Relaxed structures from a DFT study of B on Ga's site at the Ga core of the perfect 60° dislocation in GaAs (F-43m)

They can include metastable forms and reference structures, such as a clean host or a free molecule. Learned potentials proposed many of the starting structures, and made any amorphous part.

The defect in the dipole's cell (As288BGa287), relaxed in r2SCAN:
576
Lattice="18.9511 -19.7375 -0.8986 22.6495 19.7375 0.508 0 0 16.0337" pbc="T T T"
As 24.824 -0.435 -0.228
As 23.017 -3.711 0.012
Ga 18.351 -2.917 -0.021
Ga 25.321 -2.872 0.015
Ga 20.922 -9.446 0.146
Ga 23.182 -6.173 0.142
As 16.104 -3.76 0.084
As 20.644 -16.85 0.208
Ga 23.013 -15.986 0.189
As 23.164 -13.505 0.201
Ga 25.537 -12.753 0.243
As 25.552 -10.266 0.196
As 20.877 -6.992 0.165
As 27.951 -6.921 0.205
Ga 16.272 -6.197 0.224
As 30.333 -3.436 0.188
Ga 16.126 -16.032 0.27
As 16.28 -13.578 0.326
Ga 18.583 -12.738 0.265
As 18.628 -10.284 0.266
Ga 27.916 -9.44 0.253
Ga 30.295 -5.994 0.272
Ga 14.108 -9.481 0.368
As 14.018 -7.06 0.388
Ga 11.646 -3.018 0.419
As 11.139 -0.643 0.39
As 11.815 -10.285 0.503
Ga 32.875 -2.737 0.494
Ga 9.477 -6.368 0.623
As 7.164 -7.045 0.728
As 9.472 -3.985 0.747
As 40.426 -0.432 0.663
As 33.502 -0.315 0.737
Ga 35.914 0.448 0.695
As 36.464 2.871 0.838
Ga 5.17 -2.851 0.879
Ga 1.198 0.449 1.047
Ga 32.144 3.974 1.008
Ga 34.456 7.047 0.958
As 5.708 -0.433 1.075
Ga 8.136 0.333 1.07
As 8.818 2.747 1.139
As 29.907 3.116 1.145
As 32.141 6.363 1.06
As 11.31 6.001 1.25
Ga 27.565 7.078 1.242
Ga 29.821 10.284 1.166
Ga 11.354 3.449 1.263
Ga 13.648 6.918 1.326
As 13.651 9.442 1.276
As 27.528 9.498 1.259
Ga 15.997 10.269 1.349
Ga 25.332 13.59 1.342
Ga 25.446 3.744 1.414
As 18.404 6.148 1.408
As 25.317 6.189 1.354
Ga 20.711 6.979 1.404
As 20.668 9.442 1.378
Ga 22.974 10.28 1.353
As 23.028 12.738 1.382
As 16.061 12.759 1.355
Ga 18.422 13.557 1.397
As 25.503 16.043 1.422
As 14.447 -0.549 1.541
As 16.255 2.823 1.459
As 23.212 2.859 1.505
Ga 18.555 3.681 1.49
As 18.62 16.022 1.458
Ga 20.995 16.867 1.466
Ga 16.681 0.37 1.659
Ga 23.621 0.42 1.732
As 21.366 -0.443 1.75
As 28.276 -0.355 1.774
As 19.525 -3.722 2.023
Ga 21.798 -2.883 1.986
As 26.604 -3.656 2.063
Ga 14.938 -2.932 2.071
Ga 28.949 -2.77 2.121
Ga 30.271 0.908 2.065
Ga 19.537 -16.018 2.222
Ga 22.036 -12.718 2.233
As 22.081 -10.256 2.19
Ga 24.411 -9.453 2.217
As 17.424 -7.014 2.229
As 24.388 -6.977 2.162
Ga 19.702 -6.174 2.161
Ga 26.713 -6.136 2.187
As 17.202 -16.881 2.26
As 19.711 -13.56 2.262
Ga 15.187 -12.728 2.345
As 29.092 -10.316 2.283
Ga 17.491 -9.458 2.276
As 31.47 -6.888 2.307
As 15.209 -10.295 2.375
Ga 12.876 -6.267 2.412
As 12.755 -3.854 2.4
Ga 10.658 -9.52 2.533
Ga 33.849 -6.124 2.453
As 34.012 -3.637 2.505
As 10.619 -7.122 2.598
Ga 36.45 -2.862 2.57
As 36.969 -0.431 2.687
Ga 39.353 0.423 2.678
Ga 6.076 -6.202 2.757
Ga 8.463 -3.092 2.795
Ga 32.572 0.733 2.786
As 6.159 -3.769 2.859
Ga 35.466 3.792 2.863
As 35.545 6.214 2.944
As 2.269 -0.408 3.045
As 33.175 3.088 2.982
As 9.05 -0.724 3.099
Ga 4.644 0.458 3.07
As 5.191 2.893 3.095
Ga 7.644 3.63 3.134
Ga 31.004 7.119 3.088
As 30.979 9.521 3.144
Ga 28.764 3.908 3.167
As 7.745 6.123 3.155
As 28.724 6.315 3.228
Ga 10.127 6.893 3.229
As 12.665 2.703 3.306
As 24.117 9.457 3.35
Ga 12.469 10.317 3.253
Ga 26.399 10.308 3.281
As 26.428 12.745 3.33
Ga 13.146 0.231 3.423
As 26.601 2.916 3.424
Ga 14.989 3.627 3.421
As 14.875 6.117 3.354
As 21.884 6.159 3.413
Ga 17.203 6.962 3.398
Ga 24.163 7.008 3.363
As 17.174 9.441 3.363
Ga 19.505 10.262 3.382
As 19.57 12.728 3.399
Ga 21.9 13.565 3.395
Ga 24.432 16.894 3.44
As 19.767 2.855 3.521
Ga 22.04 3.703 3.493
As 22.096 16.024 3.46
As 17.902 -0.45 3.719
Ga 20.161 0.408 3.713
Ga 27.045 0.5 3.726
As 24.825 -0.432 3.781
As 23.018 -3.708 4.021
Ga 18.34 -2.883 4.006
Ga 25.323 -2.869 4.023
As 16.104 -3.755 4.095
As 20.644 -16.855 4.218
Ga 23.02 -16.009 4.215
As 23.181 -13.541 4.244
As 25.592 -10.27 4.239
Ga 20.929 -9.45 4.231
As 20.878 -6.991 4.174
As 27.954 -6.92 4.215
Ga 16.272 -6.194 4.233
Ga 23.183 -6.17 4.151
As 30.335 -3.435 4.198
Ga 16.125 -16.035 4.277
As 16.279 -13.581 4.336
Ga 25.546 -12.76 4.259
Ga 18.582 -12.741 4.274
As 18.629 -10.285 4.274
Ga 27.939 -9.44 4.278
Ga 30.295 -5.993 4.281
Ga 14.077 -9.479 4.396
As 14.016 -7.058 4.4
Ga 11.65 -3.02 4.427
As 11.141 -0.645 4.397
As 11.794 -10.287 4.521
Ga 32.875 -2.738 4.503
Ga 9.48 -6.37 4.631
As 7.166 -7.047 4.735
As 40.426 -0.435 4.673
As 33.502 -0.316 4.747
Ga 35.914 0.446 4.703
As 9.475 -3.987 4.755
As 36.463 2.869 4.847
Ga 5.168 -2.84 4.886
Ga 32.141 3.973 5.018
Ga 34.451 7.045 4.971
As 5.701 -0.417 5.082
Ga 8.13 0.338 5.077
Ga 1.197 0.447 5.057
As 8.812 2.753 5.146
As 32.136 6.361 5.07
As 29.905 3.114 5.154
Ga 29.829 10.283 5.175
Ga 11.351 3.452 5.271
As 11.303 6.004 5.257
Ga 13.643 6.92 5.333
Ga 27.567 7.078 5.251
As 13.639 9.443 5.283
As 27.533 9.498 5.268
Ga 25.447 3.744 5.422
As 18.404 6.149 5.416
As 25.318 6.189 5.363
Ga 20.711 6.98 5.413
As 20.669 9.443 5.386
Ga 15.989 10.268 5.357
Ga 22.974 10.282 5.361
As 23.028 12.739 5.39
As 16.058 12.758 5.363
Ga 18.42 13.555 5.406
Ga 25.332 13.593 5.35
As 25.503 16.047 5.429
As 16.253 2.827 5.471
As 23.212 2.86 5.513
Ga 18.554 3.682 5.5
As 18.619 16.02 5.467
Ga 20.994 16.865 5.475
As 14.447 -0.546 5.552
Ga 16.679 0.376 5.679
Ga 23.621 0.42 5.742
As 21.366 -0.443 5.759
As 28.276 -0.356 5.783
As 19.525 -3.721 6.034
Ga 21.799 -2.883 5.996
As 26.604 -3.657 6.072
Ga 14.937 -2.93 6.082
Ga 28.948 -2.77 6.131
Ga 30.27 0.907 6.078
Ga 19.537 -16.018 6.231
Ga 24.411 -9.454 6.241
As 17.425 -7.013 6.236
As 24.387 -6.977 6.171
Ga 19.702 -6.174 6.17
Ga 26.713 -6.137 6.195
As 17.202 -16.882 6.268
As 19.711 -13.561 6.271
Ga 22.037 -12.719 6.256
As 22.081 -10.257 6.275
As 29.091 -10.316 6.312
Ga 17.49 -9.458 6.281
As 31.47 -6.889 6.316
Ga 15.187 -12.728 6.355
As 15.209 -10.294 6.385
Ga 12.877 -6.266 6.425
As 12.755 -3.853 6.412
Ga 33.849 -6.124 6.463
As 34.012 -3.638 6.514
Ga 10.66 -9.52 6.557
As 10.62 -7.122 6.61
Ga 36.45 -2.862 6.579
As 36.97 -0.431 6.696
Ga 39.353 0.422 6.687
Ga 6.076 -6.202 6.763
Ga 8.464 -3.091 6.8
Ga 32.572 0.734 6.796
As 6.159 -3.768 6.862
Ga 35.466 3.792 6.872
As 33.175 3.089 6.991
As 35.545 6.214 6.954
As 9.051 -0.723 7.102
As 2.269 -0.408 7.056
Ga 4.644 0.458 7.09
As 5.191 2.893 7.127
Ga 7.644 3.63 7.149
Ga 31.004 7.119 7.1
Ga 28.763 3.906 7.177
As 7.745 6.122 7.175
As 28.724 6.314 7.238
Ga 10.127 6.892 7.244
As 30.981 9.52 7.16
As 12.664 2.704 7.313
Ga 12.469 10.316 7.271
Ga 26.399 10.307 7.288
As 26.428 12.744 7.337
Ga 13.143 0.232 7.431
As 26.6 2.914 7.433
Ga 14.986 3.632 7.43
As 14.874 6.119 7.361
As 21.883 6.157 7.422
Ga 17.203 6.963 7.406
Ga 24.162 7.006 7.372
As 17.174 9.442 7.369
As 24.116 9.456 7.357
Ga 19.505 10.262 7.389
As 19.569 12.729 7.407
Ga 21.9 13.565 7.404
Ga 24.432 16.894 7.45
As 19.765 2.851 7.53
Ga 22.039 3.699 7.503
As 22.096 16.024 7.47
As 17.905 -0.468 7.733
Ga 20.158 0.402 7.723
Ga 27.044 0.498 7.735
As 24.824 -0.436 7.789
As 23.016 -3.712 8.031
Ga 18.349 -2.911 8.031
Ga 25.32 -2.872 8.032
As 16.104 -3.757 8.106
As 20.644 -16.851 8.229
Ga 23.013 -15.987 8.241
As 20.878 -6.995 8.183
As 27.951 -6.923 8.224
Ga 16.274 -6.194 8.241
Ga 23.182 -6.174 8.16
As 30.333 -3.437 8.207
Ga 16.126 -16.032 8.285
As 16.28 -13.579 8.345
As 23.165 -13.506 8.287
Ga 25.538 -12.755 8.276
Ga 18.583 -12.739 8.283
As 18.627 -10.285 8.28
As 25.551 -10.267 8.282
Ga 20.922 -9.448 8.315
Ga 27.916 -9.441 8.303
Ga 30.295 -5.995 8.29
Ga 14.111 -9.48 8.424
As 14.02 -7.059 8.412
Ga 11.646 -3.017 8.435
As 11.138 -0.642 8.406
As 11.817 -10.285 8.54
Ga 32.875 -2.738 8.512
Ga 9.477 -6.368 8.64
As 7.163 -7.046 8.743
As 40.426 -0.433 8.683
Ga 35.915 0.448 8.711
As 9.472 -3.985 8.763
As 33.503 -0.316 8.755
Ga 5.17 -2.851 8.893
As 36.464 2.871 8.856
Ga 32.142 3.973 9.028
Ga 34.456 7.047 8.983
As 5.708 -0.433 9.089
Ga 8.136 0.333 9.085
Ga 1.198 0.448 9.067
As 32.14 6.362 9.081
As 8.818 2.747 9.154
As 29.906 3.108 9.162
Ga 29.821 10.283 9.183
Ga 11.354 3.449 9.28
As 11.309 6.002 9.266
Ga 13.647 6.92 9.342
Ga 27.564 7.074 9.26
As 13.65 9.443 9.291
As 27.528 9.495 9.276
Ga 25.443 3.737 9.432
As 18.404 6.148 9.424
As 25.315 6.184 9.372
Ga 20.71 6.979 9.421
As 20.668 9.442 9.393
Ga 15.997 10.269 9.365
Ga 22.974 10.28 9.369
As 23.028 12.738 9.398
As 16.061 12.759 9.371
Ga 18.422 13.557 9.415
Ga 25.332 13.59 9.358
As 25.503 16.043 9.437
As 16.252 2.827 9.477
As 23.209 2.851 9.522
Ga 18.554 3.681 9.508
As 18.62 16.022 9.477
Ga 20.995 16.866 9.485
As 14.447 -0.548 9.559
Ga 16.678 0.376 9.683
As 21.36 -0.458 9.768
As 28.275 -0.359 9.793
Ga 23.614 0.408 9.751
Ga 21.79 -2.902 10.008
As 19.536 -3.779 10.063
As 26.6 -3.663 10.081
Ga 14.934 -2.932 10.092
Ga 28.945 -2.773 10.14
Ga 30.27 0.904 10.096
Ga 19.537 -16.018 10.241
As 17.424 -7.016 10.246
As 24.387 -6.979 10.18
Ga 19.726 -6.255 10.217
Ga 26.714 -6.141 10.204
As 17.203 -16.876 10.277
As 19.711 -13.559 10.28
Ga 22.011 -12.668 10.307
As 29.109 -10.32 10.311
Ga 17.564 -9.453 10.323
Ga 24.348 -9.447 10.292
As 31.473 -6.888 10.325
Ga 15.198 -12.721 10.369
As 15.263 -10.289 10.417
Ga 12.875 -6.264 10.432
As 12.751 -3.852 10.419
As 21.955 -10.174 10.475
Ga 33.851 -6.123 10.471
As 34.013 -3.636 10.523
Ga 10.652 -9.52 10.559
As 10.617 -7.122 10.617
Ga 36.451 -2.86 10.588
As 36.971 -0.428 10.705
Ga 39.353 0.426 10.697
Ga 6.075 -6.204 10.772
Ga 8.461 -3.093 10.81
Ga 32.576 0.734 10.804
As 6.158 -3.771 10.872
Ga 35.471 3.795 10.882
As 33.179 3.09 11
As 35.555 6.218 10.964
As 9.049 -0.725 11.113
As 2.271 -0.412 11.063
Ga 4.649 0.443 11.091
As 5.202 2.873 11.123
Ga 30.999 7.116 11.107
Ga 7.651 3.624 11.154
Ga 28.758 3.896 11.184
As 7.755 6.115 11.178
As 28.72 6.306 11.245
As 30.974 9.518 11.165
As 12.666 2.703 11.322
Ga 10.134 6.888 11.25
Ga 12.481 10.317 11.275
Ga 26.396 10.306 11.296
As 26.426 12.743 11.346
Ga 13.145 0.231 11.439
As 26.594 2.901 11.442
Ga 14.988 3.63 11.438
As 14.876 6.118 11.37
As 21.883 6.155 11.43
Ga 17.204 6.963 11.414
Ga 24.161 7.005 11.379
As 17.176 9.441 11.378
As 24.114 9.455 11.365
Ga 19.507 10.262 11.398
As 19.57 12.728 11.416
Ga 21.9 13.564 11.412
As 19.765 2.85 11.537
Ga 22.038 3.698 11.51
As 22.097 16.023 11.478
Ga 24.432 16.891 11.457
As 17.903 -0.464 11.733
Ga 20.158 0.401 11.729
Ga 27.031 0.479 11.743
As 24.81 -0.462 11.798
As 22.987 -3.768 12.038
Ga 18.347 -2.902 12.021
Ga 25.297 -2.908 12.04
As 16.104 -3.758 12.112
As 20.645 -16.857 12.235
Ga 23.023 -16.022 12.232
B 20.923 -9.452 12.247
As 20.888 -7.279 12.201
As 27.957 -6.922 12.232
Ga 23.143 -6.25 12.169
As 30.335 -3.435 12.215
Ga 16.149 -16.002 12.294
As 23.188 -13.555 12.261
Ga 25.55 -12.764 12.277
Ga 18.642 -12.668 12.289
As 25.6 -10.274 12.256
As 18.89 -10.183 12.281
Ga 27.948 -9.44 12.296
Ga 16.272 -6.197 12.25
Ga 30.298 -5.992 12.298
As 16.326 -13.536 12.352
Ga 14.091 -9.48 12.413
As 14.017 -7.059 12.417
Ga 11.645 -3.018 12.444
As 11.138 -0.642 12.413
As 11.803 -10.285 12.539
Ga 32.878 -2.734 12.52
Ga 9.477 -6.368 12.648
As 40.427 -0.434 12.69
Ga 35.923 0.458 12.72
As 7.163 -7.047 12.752
As 9.471 -3.986 12.772
As 33.509 -0.312 12.764
Ga 5.17 -2.851 12.903
As 36.482 2.885 12.864
Ga 32.142 3.974 13.035
Ga 34.453 7.047 12.987
As 5.707 -0.433 13.099
Ga 8.134 0.332 13.095
Ga 1.199 0.444 13.074
As 32.139 6.362 13.087
As 8.82 2.745 13.164
As 29.905 3.114 13.171
Ga 29.82 10.282 13.191
Ga 11.356 3.448 13.289
As 11.312 6 13.275
Ga 27.564 7.074 13.266
As 13.651 9.442 13.3
As 27.527 9.495 13.284
Ga 25.444 3.737 13.439
As 18.404 6.148 13.433
As 25.315 6.184 13.379
Ga 13.649 6.919 13.351
Ga 20.71 6.979 13.429
As 20.668 9.441 13.402
Ga 15.998 10.269 13.374
Ga 22.974 10.28 13.377
As 23.027 12.737 13.407
As 16.061 12.759 13.38
Ga 18.423 13.556 13.423
Ga 25.332 13.59 13.367
As 25.503 16.043 13.446
As 16.254 2.825 13.485
As 23.21 2.851 13.529
Ga 18.554 3.68 13.516
As 18.62 16.021 13.484
Ga 20.996 16.865 13.492
As 14.447 -0.548 13.567
Ga 16.679 0.373 13.689
As 21.361 -0.457 13.774
As 28.274 -0.359 13.8
Ga 23.615 0.409 13.757
As 21.954 -10.174 14.025
As 19.537 -3.778 14.026
Ga 21.792 -2.9 14.008
As 26.599 -3.663 14.088
Ga 14.935 -2.933 14.097
Ga 28.944 -2.773 14.145
Ga 30.27 0.905 14.086
Ga 19.537 -16.017 14.245
Ga 22.01 -12.668 14.216
Ga 24.347 -9.446 14.199
As 24.387 -6.977 14.187
Ga 19.724 -6.252 14.152
Ga 26.714 -6.14 14.211
As 17.203 -16.876 14.285
As 19.71 -13.558 14.286
As 29.109 -10.32 14.318
Ga 17.568 -9.453 14.263
As 17.425 -7.016 14.254
As 31.473 -6.888 14.333
Ga 15.199 -12.72 14.364
As 15.264 -10.289 14.377
Ga 12.874 -6.264 14.438
As 12.751 -3.852 14.427
Ga 33.851 -6.123 14.479
As 34.013 -3.636 14.531
Ga 10.652 -9.519 14.565
As 10.617 -7.121 14.625
Ga 36.451 -2.86 14.595
As 36.971 -0.428 14.713
Ga 39.353 0.426 14.702
Ga 6.075 -6.204 14.781
Ga 8.462 -3.093 14.819
Ga 32.573 0.735 14.81
As 6.158 -3.771 14.882
Ga 35.472 3.796 14.886
As 33.179 3.09 15.006
As 35.556 6.218 14.966
As 9.05 -0.725 15.122
As 2.271 -0.412 15.072
Ga 4.648 0.444 15.103
As 5.202 2.873 15.133
Ga 31.002 7.119 15.115
Ga 7.651 3.624 15.162
Ga 28.762 3.907 15.193
As 7.754 6.115 15.187
As 30.974 9.521 15.173
As 12.666 2.702 15.331
As 28.722 6.314 15.254
Ga 10.134 6.888 15.258
Ga 12.481 10.317 15.284
Ga 26.397 10.306 15.305
Ga 13.144 0.231 15.447
As 26.6 2.914 15.449
Ga 14.989 3.629 15.446
As 14.877 6.117 15.379
As 21.883 6.156 15.438
Ga 17.204 6.962 15.423
Ga 24.162 7.005 15.387
As 17.176 9.441 15.388
As 24.114 9.455 15.374
Ga 19.507 10.262 15.407
As 19.57 12.728 15.424
As 26.427 12.743 15.354
Ga 21.9 13.564 15.421
As 19.765 2.849 15.545
Ga 22.039 3.698 15.517
As 22.097 16.023 15.486
Ga 24.432 16.891 15.466
As 17.907 -0.473 15.735
Ga 20.159 0.4 15.736
Ga 27.044 0.498 15.751
